At the r²SCAN+D3(BJ) level, a neutral carbon interstitial (Cᵢ) in Ti₃Nb₂Al₂C₃ (R3̄m) (40-atom host supercell, chemical potentials taken from the elemental phases) shows an E_f of 1.2 eV.

At the N12 level, RuNi₃Al₄ (110) (P4/mmm) (6.2 Å thick) (remark: doubtful: it includes the strain energy of another functional's geometry) shows a surface formation energy of 2.0 J/m^2.

According to r²SCAN, K substituting for Sr in SrRuCoAs2 (I-4m2) (1 in 5) has a substitution energy E_sub of 1.1 eV.

According to OFR2, ZnCd₅S₂SeTe₃ (Cm) has a calculated band gap of 0.6 eV.

At the PBEsol level, Rb₄NaAgLi₂Te₄ (I4̄2m) shows a transverse sound velocity v_t of the polycrystalline aggregate of 1.562 km/s and a θ_D from elastic constants of 162.0 K.

At the HSEsol level, a neutral missing lanthanum atom (v_{La}) (16-fold site) in La₂Pd₅Zn₂ (P4/mmm) (36 atoms per supercell) shows an average DOS within approximately ±0.4 eV of the Fermi level of 0.304 states/eV per atom.

At the HSE06 level, Ir₃PtGa₄ (110) (P4/mmm) (8.2 Å thick) shows an average DOS within approximately ±0.2 eV of the Fermi level of 0.289 states/eV per atom.

At the LDA level, a film with its surfaces parallel to the (100) planes of CuAsSe₂ (with a thickness of about 8 Å, orientation given in the ordered crystal's own axes) shows an electron affinity of 4.8 eV.